{"formula": "Na6CdSn2", "sg": "C2/m", "case": "at 4 GPa", "xc": "PBEsol+SOC", "density of states within about 0.2 eV of the Fermi level [states/eV per atom]": 0.167}
{"formula": "Zr2Nb2Ge3", "sg": "C2/m", "case": "+2.25% biaxial strain in the (001) plane, other dimensions held", "xc": "HSE06", "density of states within about 0.2 eV of the Fermi level [states/eV per atom]": 0.339, "energy relative to the unstrained cell [meV/atom]": 16.78, "mean in-plane stress, positive in tension [GPa]": 6.205}
{"formula": "MgCoIrSn", "sg": "F4̄3m", "case": "(110)-plane biaxial strain: +3%", "xc": "PBEsol", "density of states within about 0.2 eV of the Fermi level [states/eV per atom]": 0.457, "mean Fermi velocity [10⁵ m/s]": 4.189, "spin polarisation near the Fermi level [%]": 37.14, "largest spin moment on one atom [μB]": 0.425, "magnetocrystalline anisotropy (positive for an easy axis) [meV/atom]": 0.002, "magnetocrystalline anisotropy per volume (positive for an easy axis) [MJ/m³]": 0.025}
{"formula": "BaIn6Si2", "sg": "P4/mmm", "case": "on the lattice of BaIn6Al2", "xc": "PBEsol", "density of states within about 0.2 eV of the Fermi level [states/eV per atom]": 0.513}
{"formula": "YAu₄Ga", "sg": "Cmmm", "xc": "LDA", "density of states within about 0.2 eV of the Fermi level [states/eV per atom]": 0.472}
{"formula": "TiZrCN", "sg": "R3m", "case": "[11̄00] axis strained by -2.4%, remaining dimensions unchanged", "xc": "PBEsol", "density of states within about 0.2 eV of the Fermi level [states/eV per atom]": 0.294, "mean Fermi velocity [10⁵ m/s]": 6.747, "energy relative to the unstrained cell [meV/atom]": 10.20, "uniaxial stress, positive in tension [GPa]": -12.64}
{"formula": "BaNiIrSi2", "sg": "I-4m2", "xc": "r2SCAN", "density of states within about 0.2 eV of the Fermi level [states/eV per atom]": 0.508}
{"formula": "Mg₂HfZrRh₂Ga₂", "sg": "P4̄m2", "xc": "BLYP", "density of states within about 0.2 eV of the Fermi level [states/eV per atom]": 0.573}
{"formula": "Ti2Zr2O", "sg": "P4/mmm", "case": "on the lattice of Hf2Zr2O", "xc": "BEEF-vdW", "density of states within about 0.2 eV of the Fermi level [states/eV per atom]": 1.023, "shear modulus (Hill average) [GPa]": 51.01, "Young's modulus (Hill average) [GPa]": 127.5, "elastic constant C11 [GPa]": 162.0, "elastic constant C12 [GPa]": 64.79, "elastic constant C13 [GPa]": 61.64}
{"formula": "BaPbAu2As2", "sg": "P-3m1", "xc": "LDA", "density of states within about 0.2 eV of the Fermi level [states/eV per atom]": 0.171}
{"formula": "TiMoCo₆", "sg": "P6̄m2", "xc": "PBEsol", "density of states within about 0.2 eV of the Fermi level [states/eV per atom]": 0.919}
{"formula": "WMoP₂Sb₂", "sg": "Cm", "case": "(001)-plane biaxial strain: -2.4%", "xc": "SCAN", "density of states within about 0.2 eV of the Fermi level [states/eV per atom]": 0.178}
{"formula": "IrBiTe", "sg": "Pmn2₁", "xc": "r2SCAN", "density of states within about 0.2 eV of the Fermi level [states/eV per atom]": 0.142, "shear modulus (Hill average) [GPa]": 63.51, "Young's modulus (Hill average) [GPa]": 160.5, "Poisson's ratio (Hill average)": 0.264, "longitudinal speed of sound in a polycrystal [km/s]": 4.082, "transverse speed of sound in a polycrystal [km/s]": 2.312}
{"formula": "W₃Si₂", "sg": "P4/mbm", "xc": "PBEsol", "density of states within about 0.2 eV of the Fermi level [states/eV per atom]": 0.497}
{"formula": "NiCo₂Ge₂", "sg": "P4/mbm", "xc": "SG4", "density of states within about 0.2 eV of the Fermi level [states/eV per atom]": 0.708}
{"formula": "RhPd₄Zn₅", "sg": "P4/mmm", "case": "uniaxial strain ε = +1% along [001]", "xc": "r2SCAN", "density of states within about 0.2 eV of the Fermi level [states/eV per atom]": 0.270, "energy relative to the unstrained cell [meV/atom]": 0.598, "uniaxial stress, positive in tension [GPa]": 1.353}
{"formula": "AuCuIn2Sn4", "sg": "P3m1", "xc": "revTPSS", "remark": "doubtful", "density of states within about 0.2 eV of the Fermi level [states/eV per atom]": 0.384}
{"formula": "niobium dioxide", "sg": "Fm3̄m", "xc": "PBEsol", "density of states within about 0.2 eV of the Fermi level [states/eV per atom]": 1.161, "mean Fermi velocity [10⁵ m/s]": 1.920, "shear modulus (Hill average) [GPa]": 65.38, "Young's modulus (Hill average) [GPa]": 182.2, "energy relative to the I41/a structure [meV/atom]": 203.5, "Poisson's ratio (Hill average)": 0.394, "lab value": "NbO2 (tetragonal, I41/a): shear modulus = 97.7 GPa (298 K, Hill average from single-crystal constants, ultrasonic pulse), Poisson's ratio = 0.319 (296 K, Hill average from single-crystal constants, ultrasonic pulse)"}
{"formula": "Ti₂Sn", "sg": "P6₃/mmc", "xc": "rMS-RPBEl", "density of states within about 0.2 eV of the Fermi level [states/eV per atom]": 0.529}
{"formula": "Y₂AgCd", "sg": "P4/mmm", "case": "(001) in-plane biaxial strain of +3.6%, no out-of-plane cell relaxation", "xc": "HSE06", "density of states within about 0.2 eV of the Fermi level [states/eV per atom]": 0.556, "mean Fermi velocity [10⁵ m/s]": 5.832}
{"formula": "Ti₃Mo₅", "sg": "Im3̄m", "case": "fixed V₃Mo₅ cell", "xc": "LDA (VWN)", "density of states within about 0.2 eV of the Fermi level [states/eV per atom]": 1.181}
{"formula": "Ba₂IrPtS₆", "sg": "Fm3̄m", "xc": "MS0", "remark": "doubtful", "density of states within about 0.2 eV of the Fermi level [states/eV per atom]": 1.278}
{"formula": "AuGeSb", "sg": "F4̄3m", "case": "uniaxial strain ε = +3% along [110]", "xc": "rev-vdW-DF2", "density of states within about 0.2 eV of the Fermi level [states/eV per atom]": 0.297, "mean Fermi velocity [10⁵ m/s]": 7.547, "energy relative to the unstrained cell [meV/atom]": 1.905, "uniaxial stress, positive in tension [GPa]": 1.009}
{"formula": "Fe2Pd2Ni3", "sg": "C2/m", "case": "-0.8% biaxial strain in the (001) plane", "xc": "PBEsol", "density of states within about 0.2 eV of the Fermi level [states/eV per atom]": 0.956, "spin polarisation near the Fermi level [%]": -69.92, "largest spin moment on one atom [μB]": 2.801, "energy relative to the unstrained cell [meV/atom]": 1.430, "mean in-plane stress, positive in tension [GPa]": -2.308}
{"formula": "CuNi2IO6", "sg": "R3", "xc": "vdW-DF2", "density of states within about 0.2 eV of the Fermi level [states/eV per atom]": 0.508, "spin polarisation near the Fermi level [%]": -66.06}
{"formula": "Nb₄W₂CoNi", "sg": "R3̄m", "case": "(0001)-plane biaxial strain: +2%", "xc": "optPBE-vdW", "density of states within about 0.2 eV of the Fermi level [states/eV per atom]": 0.906, "spin polarisation near the Fermi level [%]": 16.53, "largest spin moment on one atom [μB]": 1.063}
{"formula": "Nb3B4", "sg": "Immm", "case": "+1.6% biaxial strain in the (010) plane", "xc": "v2-sregTM", "density of states within about 0.2 eV of the Fermi level [states/eV per atom]": 0.295}
{"formula": "SrCuPb", "sg": "P6₃/mmc", "xc": "rev-vdW-DF2", "density of states within about 0.2 eV of the Fermi level [states/eV per atom]": 0.846}
{"formula": "Eu₂O₂Se", "sg": "P3̄m1", "case": "uniaxial strain ε = +1.5% along [112̄0]", "xc": "PBEsol", "density of states within about 0.2 eV of the Fermi level [states/eV per atom]": 1.931, "spin polarisation near the Fermi level [%]": 98.65, "largest spin moment on one atom [μB]": 6.113, "energy relative to the unstrained cell [meV/atom]": 1.218, "uniaxial stress, positive in tension [GPa]": 1.507}
{"formula": "Pd₄CuIn₅", "sg": "P3m1", "case": "(0001)-plane biaxial strain: -2%", "xc": "LDA", "density of states within about 0.2 eV of the Fermi level [states/eV per atom]": 0.434}
{"formula": "CsCl-type RhIn", "sg": "Pm-3m", "case": "+1% uniaxial strain along [111]", "xc": "HSE06", "density of states within about 0.2 eV of the Fermi level [states/eV per atom]": 0.345, "mean Fermi velocity [10⁵ m/s]": 7.709}
{"formula": "LiZrPdIn", "sg": "P4/nmm", "case": "fixed LiZrNiIn cell", "xc": "LAK", "density of states within about 0.2 eV of the Fermi level [states/eV per atom]": 0.465}